DFT-HSE06 run on AgAuIn2O4 in P-6m2 finished: calculated lowest direct bandgap = 2.20 eV, bandgap calculated with spin–orbit coupling (SOC) = 0.59 eV, calculated minimum direct band gap with spin-orbit coupling = 1.94 eV
DFT-HSE06 run on orthorhombic thallium copper niobium sulfide (TlCu₂NbS₄) in Ama2 finished: calculated lowest direct bandgap = 2.54 eV, bandgap calculated with spin–orbit coupling (SOC) = 2.33 eV, calculated minimum direct band gap with spin-orbit coupling = 2.34 eV
DFT-HSE06 run on cubic lithium lead copper fluoride (Li₄PbCu₃F₁₂) in Im3̄ finished: calculated lowest direct bandgap = 4.97 eV, bandgap calculated with spin–orbit coupling (SOC) = 4.89 eV
DFT-r2SCAN run on BaPb3Br4F4 in P4mm finished: calculated lowest direct bandgap = 3.35 eV, bandgap calculated with spin–orbit coupling (SOC) = 2.97 eV
DFT-HSE06 run on monoclinic lithium cadmium indium sulfide (LiCd₂InS₄) in Cm finished: calculated lowest direct bandgap = 2.34 eV, bandgap calculated with spin–orbit coupling (SOC) = 2.33 eV
GW (G₀W₀@HSE06) run on tetragonal ordered Hg₀.₄Cd₀.₄Zn₀.₂Se in I4̄m2 finished: calculated lowest direct bandgap = 1.06 eV, spectral weight of the quasiparticle peak at the VBM = 0.75, quasi-particle pole strength at the conduction band bottom = 0.78, bandgap calculated with spin–orbit coupling (SOC) = 0.97 eV, calculated minimum direct band gap with spin-orbit coupling = 0.97 eV
DFT-HSE06 run on monoclinic rubidium bismuth scandium sulfide (Rb₃Bi₂ScS₆) in C2/m finished: calculated lowest direct bandgap = 2.58 eV, bandgap calculated with spin–orbit coupling (SOC) = 2.00 eV, calculated minimum direct band gap with spin-orbit coupling = 2.02 eV
DFT-HSE06 run on orthorhombic BaBiO(BO₃) in Pnma finished: calculated lowest direct bandgap = 5.13 eV, bandgap calculated with spin–orbit coupling (SOC) = 4.75 eV, calculated minimum direct band gap with spin-orbit coupling = 4.86 eV
DFT-HSE06 run on cubic calcium plutonium fluoride (CaPuF₆) in Fm3̄m finished: calculated lowest direct bandgap = 4.07 eV
DFT-HSE06 run on Li2HPO4 in Pmn21 finished: calculated lowest direct bandgap = 7.19 eV, bandgap calculated with spin–orbit coupling (SOC) = 7.11 eV
GW (G₀W₀@r2SCAN) run on brookite TiO₂ in Pbca finished: calculated lowest direct bandgap = 3.92 eV, spectral weight of the quasiparticle peak at the VBM = 0.73, quasi-particle pole strength at the conduction band bottom = 0.74; vs observed: band gap = 3.2 eV (brookite)
DFT-HSE06 run on wurtsalt ZnZrN₂ in P3m1 finished: calculated lowest direct bandgap = 3.94 eV, bandgap calculated with spin–orbit coupling (SOC) = 3.20 eV
DFT-HSE06 run on orthorhombic ytterbium indium selenide (YbIn₂Se₄) in Cccm finished: calculated lowest direct bandgap = 1.44 eV, bandgap calculated with spin–orbit coupling (SOC) = 0.89 eV, calculated minimum direct band gap with spin-orbit coupling = 0.89 eV
DFT-r2SCAN run on monoclinic sodium niobium fluoride (Na₂NbF₇) in C2/c finished: calculated lowest direct bandgap = 5.47 eV
DFT-HSE06 run on tetragonal potassium lithium magnesium sulfide (KLiMgS₂) in I4̄m2 finished: calculated lowest direct bandgap = 4.44 eV, bandgap calculated with spin–orbit coupling (SOC) = 4.15 eV
DFT-HSE06 run on orthorhombic sodium calcium chloride (NaCa₂Cl₅) in Cmcm finished: calculated lowest direct bandgap = 6.63 eV, bandgap calculated with spin–orbit coupling (SOC) = 6.62 eV
DFT-HSE06 run on orthorhombic lithium scandium titanium oxide (LiScTiO₄) in Imma finished: calculated lowest direct bandgap = 4.17 eV, bandgap calculated with spin–orbit coupling (SOC) = 4.17 eV
DFT-HSE06 run on monoclinic lithium gold oxide (Li₅AuO₄) in C2/m finished: calculated lowest direct bandgap = 3.78 eV, bandgap calculated with spin–orbit coupling (SOC) = 3.83 eV, calculated minimum direct band gap with spin-orbit coupling = 3.83 eV
DFT-HSE06 run on Cs2Pd4U6S17 in P4/mnc finished: calculated lowest direct bandgap = 1.72 eV
r2SCAN+rVV10 run on triclinic C₄H₅N₃S in P1̄ finished: calculated lowest direct bandgap = 4.01 eV
DFT-HSE06 run on triclinic C₃₂H₂₈N₁₀O₄S₂ in P1̄ finished: calculated lowest direct bandgap = 2.84 eV, bandgap calculated with spin–orbit coupling (SOC) = 2.84 eV
DFT-HSE06 run on LiAsF6·H2O in Imma finished: calculated lowest direct bandgap = 7.10 eV, bandgap calculated with spin–orbit coupling (SOC) = 7.10 eV
DFT-HSE06 run on tetragonal Cs₄Zr₆BBr₁₇ in P4̄2₁m finished: calculated lowest direct bandgap = 1.69 eV, bandgap calculated with spin–orbit coupling (SOC) = 1.63 eV
DFT-HSE06 run on scheelite-type AgReO₄ finished: calculated lowest direct bandgap = 3.74 eV, bandgap calculated with spin–orbit coupling (SOC) = 3.54 eV, calculated minimum direct band gap with spin-orbit coupling = 3.66 eV
r2SCAN+rVV10 run on tetragonal strontium lead chloride (Sr₃PbCl₈) in I4/mmm finished: calculated lowest direct bandgap = 5.01 eV, bandgap calculated with spin–orbit coupling (SOC) = 3.91 eV
DFT-HSE06 run on NaSrLaH6 in P3 finished: calculated lowest direct bandgap = 4.56 eV, bandgap calculated with spin–orbit coupling (SOC) = 3.99 eV
DFT-HSE06 run on cubic rubidium plutonium oxide (RbPuO₃) in Pm3̄m finished: calculated lowest direct bandgap = 2.57 eV
DFT-HSE06 run on orthorhombic yttrium manganese oxide (YMn₂O₅) in Pbam finished: calculated lowest direct bandgap = 3.12 eV; vs observed: optical gap = 1.21 eV
DFT-HSE06 run on monoclinic ordered Mg₀.₅Cd₀.₅Te in Pm finished: calculated lowest direct bandgap = 2.11 eV, bandgap calculated with spin–orbit coupling (SOC) = 1.84 eV, calculated minimum direct band gap with spin-orbit coupling = 1.84 eV
DFT-HSE06 run on Ag3CoF6 in P21/c finished: calculated lowest direct bandgap = 2.56 eV
DFT-HSE06 run on tetragonal rubidium gold chloride (Rb₅AuCl₄) in I4/mmm finished: calculated lowest direct bandgap = 3.36 eV, bandgap calculated with spin–orbit coupling (SOC) = 3.29 eV, calculated minimum direct band gap with spin-orbit coupling = 3.29 eV
DFT-HSE06 run on monoclinic Ba₂(PO₄)I in P2₁/c finished: calculated lowest direct bandgap = 5.49 eV, bandgap calculated with spin–orbit coupling (SOC) = 5.21 eV, calculated minimum direct band gap with spin-orbit coupling = 5.21 eV